rev-vdW-DF2 predicts that the reaction SiH2OC(CF3)(CHC(CF3)(O))* → hfac* + SiH2* on Ir(111) (hfac: hexafluoroacetylacetonate) (remark: not checked against measurements; a pose with a barely broken bond is lower) has a reaction energy (each species adsorbed separately) of 0.20 eV.
r2SCAN meta-GGA predicts that wurtzite ZnO containing 50 at.% magnesium relative to total cations ((0001) film at -1% biaxial strain, one quasi-random Zn24Mg24O48 cell, single domain) (remark: not checked against measurements) has a piezoelectric constant e33 of 1.31 C/m², a piezoelectric constant e31 of -0.67 C/m², a piezoelectric constant e15 of -0.50 C/m² and a piezoelectric constant e31,f of a clamped film of -1.33 C/m².
r2SCAN+rVV10 predicts that a C atom (bonded to 3 H and Al; one of 2 alike) of intact adsorbed AlMe2(OiPr) on clean amorphous InGaZnO₄ (coverage 0.86 per nm²) (remark: one small patch, and a learned potential made the glass) has a shortest bond length C-H of 1.09 Å, a longest bond length C-H of 1.10 Å, a bond length C-Al of 1.96 Å and a height above the adsorbate-free surface's top heavy atom of 2.4 Å.
scalar-relativistic LDA gives an isolated pair of neutral Fe and Sb atoms (lowest electronic state found, relative to the separate atoms) (remark: not checked against measurements) an interaction energy (2.2 Å apart) of -2.907 eV.
scalar-relativistic MP2 gives an isolated pair of neutral Na and Cr atoms (lowest electronic state found, head-on collision, by centre-of-mass energy) (remark: not checked against measurements) a distance of closest approach (at 3 eV) of 1.751 Å, a distance of closest approach (at 10 eV) of 1.423 Å, a distance of closest approach (at 30 eV) of 1.154 Å, a distance of closest approach (at 100 eV) of 0.866 Å, a distance of closest approach (at 300 eV) of 0.608 Å and a distance of closest approach (at 1000 eV) of 0.4121 Å.
r2SCAN-D4//ωB97X-D3(BJ) gives the gas-phase dissociative electron attachment e⁻ + InH2(NMe2) → InH(NMe2) + H⁻ (remark: not checked against measurements) a thermochemical threshold energy at 0 K of 2.25 eV.
B2GP-PLYP-D3(BJ)//ωB97X-D3(BJ) predicts that the gas-phase dissociative electron attachment e⁻ + Ru(allyl)I → RuI + allyl⁻ (remark: not checked against measurements) has a thermochemical threshold energy at 0 K of 2.81 eV.
r2SCAN meta-GGA predicts that an In atom (neighbours O at 2.07, 2.13, 2.19, 2.20 and 2.25 Å; H at 1.85 Å; nearest metal In at 3.13 Å; 1.85 Å from the defect) at interstitial H (charge -1; as H on metal; nearest metals In at 1.9 Å, Ga at 2.4 Å, In at 2.6 Å, Ga at 2.9 Å and In at 3.0 Å) in indium gallium oxide (amorphous, 2 In per 1 Ga) (remark: not checked against measurements; a learned potential made the glass; usually not the lowest form at this charge; without the cell's charged background, about 0.2 eV higher per unit of positive charge; with the core hole its sign may differ) has an initial-state In 1s binding-energy shift (relative to its element's mean in the defect-free film) of -0.55 eV and an initial-state In 1s binding-energy shift (relative to the same atom without the defect) of -0.27 eV.
r2SCAN ΔSCF predicts that an O atom (of a hydroxyl; neighbours In at 2.17 Å (which has 6 O), In at 2.25 Å (6 O), In at 2.29 Å (6 O); H at 0.967 Å; 0.97 Å from the defect) at interstitial H (charge +1; as a hydroxyl; nearest metals In at 2.7 Å, In at 2.7 Å, In at 2.8 Å, In at 3.2 Å and Ga at 3.4 Å) in amorphous indium gallium zinc oxide with an atomic ratio of In:Ga:Zn = 2:1:1 (remark: a learned potential made the glass; without the cell's charged background, about 0.2 eV higher per unit of positive charge) has a core-level O 1s binding-energy shift (relative to its element's mean in the defect-free film) of 2.21 eV.
ωB97M-V/C-PCM//B3LYP-D4 gives the aqueous cleavage of the Si-Si bond of SiH2(OH)-SiH3 (a cluster model of silicon) by water (3 further explicit waters, in pure water, direct path with no adduct) (remark: this method missed its lab check; the change with temperature is unreliable) a log10 of the Eyring rate per bond in s⁻¹ (80 °C, in pure water) of -4.6 and a log10 of the Eyring rate per bond in s⁻¹ (160 °C, in pure water) of -2.8.
DD-RSH-CAM predicts that substitutional ruthenium (Ru_C) in diamond (carbon) has a zero phonon line (hole capture at charge -1) of 5.10 eV, a relaxation energy (hole capture at charge -1) of 0.35 eV, a mean phonon energy (hole capture at charge -1) of 90 meV, a lower bound on the Huang Rhys factor (hole capture at charge -1) of 3.9, a classical barrier to nonradiative capture (hole capture at charge -1) of 15.87 eV and an emission peak if radiative (hole capture at charge -1) of 4.74 eV.
transition-state theory on r2SCAN+rVV10 predicts that MoCl5 adsorbed on a full inhibitor layer of butanethiol (bound by BuSH → C4H9* + S* + ½ H2; 2.7 per nm²), less one molecule per cell, on bare W(110) surface (1.48 nm² cell, gas at 10 Pa) (remark: not checked against measurements; with estimated vibrations) has a log10 of the equilibrium fractional coverage by the intact molecule, ignoring reactions (400 °C) of 0.0.
r2SCAN+rVV10 on rescaled PBEsol geometries predicts that cleavage through a sheet of Cu on Fe sites in the (110) plane of Fe (Im-3m) (4.55 Cu per nm² or 1 per 4 primitive cells of the plane, neutral cell, cut between atomic planes 1.97 Å apart) (remark: the same calculation in PBEsol missed its lab check) has a change in the relaxed work of separation per Cu atom (its segregation energy from the crystal to the new surface, negative if it embrittles) of -0.64 eV and a relative change in the relaxed work of separation (from the pure crystal's) of -7.7 %.
r2SCAN+rVV10 predicts that a parallel bilayer of HfSe2 in AbC BcA stacking (sites lettered from the bottom, anions in capitals) (remark: not checked against measurements) has a valence band maximum relative to the vacuum above (at Γ) of -5.870 eV, a share of the valence band maximum on layer 1 from the bottom of 50 %, a share of the valence band maximum on layer 2 from the bottom of 50 %, a conduction band minimum relative to the vacuum above (at M) of -5.060 eV, a share of the conduction band minimum on layer 1 from the bottom of 50 % and a share of the conduction band minimum on layer 2 from the bottom of 50 %.
r2SCAN+rVV10 predicts that single Ir atom on freestanding graphene with a H-terminated four-atom hole (one C and its three neighbours), one H on each of 6 rim atoms (at the transition state for passing through) has a distance from the sheet's mid-plane of 0.18 Å, a Bader charge of Ir of 0.29 e, a shortest Ir-H distance of 1.63 Å, a shortest Ir-C distance of 1.99 Å and a deformation energy of the sheet of 4.53 eV.
r2SCAN+rVV10 predicts that the band of the wag of NH2 bonded to Al (mixed with the rock of NH2 bonded to Al; motion of the slab's own bonds; the highest in wavenumber of 3 such; one mode per cell) on NH₂/NH₃-terminated AlN(0001) (3:1 ratio, all surface Al atoms capped) (1.0 nm² cell) (remark: not checked against measurements; the slab has an unscreened polarization field) has an infrared intensity (per cell, field normal to the surface) of 0.6 km/mol.
rev-vdW-DF2 predicts that AlH3(N(CH3)3) adsorbed on Al-terminated θ-CuAl2(001) precovered with 1.1 acac per nm² (1.83 nm² cell, acac: acetylacetonate) has a shortest bond from adsorbate Al to surface Cu of 2.57 Å, a shortest bond from adsorbate Al to surface Al of 2.69 Å, a shortest bond from adsorbate H to surface Al of 1.74 Å, a Al-N bond length within the adsorbate of 2.11 Å, a C-N bond length within the adsorbate of 1.48 Å and a longest Al-H bond length within the adsorbate of 1.79 Å.
HSE06 hybrid DFT predicts that CH at an sulfur site in freestanding monolayer 2H-MoS₂ (remark: the spin is unsure; such sites, shapes and spins missed their lab check) has a net spin moment (charge +1) of 0.0 μB.
rev-vdW-DF2 gives the reaction Mo(PhMe)* → Mo* + PhMe* on Mo(110) a Mo-C distance in the transition state (breaking bond) of 3.28 Å, a magnitude of the transition state's imaginary frequency (rigid slab) of 62 cm-1, a net Bader charge on the adsorbate in the transition state of -1.14 e and a zero-point correction to the forward barrier of 0.00 eV.
HSE06 hybrid DFT predicts that antimony replacing silicon (Sb_Si) in alpha-quartz silica (P3₂21) (net spin 1 μB at charge 0 and 0 μB at charge -1, in a metastable form at charge 0) (remark: such values missed their lab check) has an emission width at 0 K (electron capture at charge 0) of 0.61 eV and an emission width at 0 K (hole capture at charge -1) of 0.59 eV.
r2SCAN+rVV10 gives the reaction Si-OH + H2O → Si-OH + H2O of one molecule with one Si-OH bond in amorphous SiO2 with one OH group to six Si (modelled as Si36O75H6) (at one 1.61 Å bond picked as typical, with the attacked Si bonded to 4 O, and the leaving O to 1 H and 1 Si at an angle of 127° to the bond, with the molecule beside it, before it reacts) (remark: the glass is a bond-switching model) a distance from the attacked Si to the leaving O of 1.62 Å, a distance from the attacked Si to the molecule's O of 3.51 Å, a distance from the molecule's O to the transferred H of 0.97 Å and a distance from the leaving O to the transferred H of 2.19 Å.
r2SCAN on r2SCAN+rVV10 geometries gives an N atom (in C6H6N; bonded to H and C, and to 3 Mg of the surface; donating 2 H bonds to O) of the adsorbed product of the step OH* + aniline → NHPh* + H2O on MgO(111) (hydroxylated, bridging OH: 13.1 nm⁻²) (coverage 1.09 per nm²) (remark: the product may have lower forms) a Bader charge of N (ground state) of -1.51 e, a Bader charge of N (with the core hole, counting its charge) of -1.35 e and an adsorbate's gain of Bader electrons with the core hole (which overstates the charge transfer) of 0.15.
HSE06 on r2SCAN+rVV10 geometries predicts that zinc blende GaN doped with 33.3% Lu on the cation sites (stress-free, one quasi-random Ga32Lu16N48 cell) (remark: not checked against measurements) has an energy relative to the wurtzite phase of 69.4 meV per formula unit.
r2SCAN on HSE06 geometries gives a missing germanium atom (V_Ge) in zinc-blende Si₀.₅Ge₀.₅ (F4̄3m) (an ordered alloy, charge -1, spin 1/2, about Cs symmetry, nucleus: Si with 4 Ge at 2.40 Å, 4.1 Å from the atom with the most spin, mean of 2 alike) (remark: a lower, rearranged state exists; the state is in doubt; the ground state is unsure) a net spin on the atom (in its Voronoi cell) of 0.019 electrons.
RPBE-D3//r2SCAN+rVV10 predicts that WF₆-adsorbed slab of hydroxylated β-Ga₂O₃(010) with 5.8 terminal OH and 5.8 bridging OH per nm² (coverage 0.73 per nm², intact) (remark: not checked against measurements; at best metastable, as a reacted form is lower in r2SCAN+rVV10; a bond of the surface opens) has an adsorption energy (negative if bound) of -0.26 eV.
HSE06 hybrid DFT predicts that a Si atom (bonded to 2 O at 1.61 to 1.63 Å and 2 Si at 2.32 to 2.35 Å; 2.3 Å from the defect's centre; 1.3 Å into the Si from the interface) at a regular Si-Si bond with added H (charge 0; spin moment 1 μB; 1.8 Å into the Si from the interface) in a stack of (001)Si/SiO₂ structure (model no. 2) (remark: one small model of the interface; atoms move off their sites; the passivant doesn't stay bonded at the defect; the named bond stays whole, and another breaks) has an intrinsic-atomic-orbital (IAO) charge of Si (ground state) of 1.08 e.
r2SCAN + SOC predicts that the molybdenum osmium boride Mo₂OsB₂ (Pnnm) (r2SCAN structure, axes c < a < b) has a ballistic conductance per area (across the (111) plane) of 0.623 ×10¹⁵ S/m².
r2SCAN + T-matrix and Boltzmann transport predicts that interstitial silver (Agᵢ) in diamond cubic silicon (Fd3̄m) (charge +1, no free-carrier scattering) (remark: this method missed its lab check on dopants that give free carriers; rough, as it's largely extrapolated to long waves) has a lattice thermal conductivity at 300 K (1e21 defects/cm³) of 19.7 W/(m K).
ωB97M-V//r2SCAN+rVV10 gives the reaction Zr(C2H5)4* → Zr vacancy + Zr(C2H5)4(g) at a top Zr atom (originally bonded to already come out onto the surface, 6.4 Å from its site, and has 6 F) on fluorinated (1̄11) surface of monoclinic ZrO₂ with 18.0 F atoms per nm² (in a rebuilt form of the surface, 1.33 nm² cell) (remark: not checked against measurements; includes a rearrangement of the surface; the surface has many rebuilt forms, and lower ones may exist; the surface is metastable, as it has a lower form) a desorption energy of the etch product of 2.09 eV.
r2SCAN+rVV10 gives the band of the symmetric Si-H stretch of SiH3 bonded to Si (2 modes per cell) at the reacting site after the step Si2H6(g) → SiH3* + SiH3* (at the two atoms of one dimer (bare Si and bare Si)) on otherwise H-covered Si0.25Ge0.75(001)-2×1 (2.5 nm² cell) (remark: the product may have lower forms) a mean length of the stretching bonds of 1.486 Å and a Cartesian force constant between the bond's two atoms (along the bond) of 16.5 eV/Å².
PW6B95-D3(BJ)//ωB97X-D3(BJ) predicts that the product complex of the gas-phase ligand exchange IrF6 + Al(CH3)3 → Ir(CH3)F5 + Al(CH3)2F (quartet) (remark: not checked against measurements; strong spin-orbit coupling is left out) has an enthalpy at 298 K relative to the separated reactants of -497.4 kJ/mol.
optB88-vdW//rev-vdW-DF2 gives CH3CH2CH2CH adsorbed on Si-terminated Mo3Si(110) (remark: the same calculation in rev-vdW-DF2 missed its lab check) a formation energy (against CH4(g) and H2(g)) of 2.55 eV.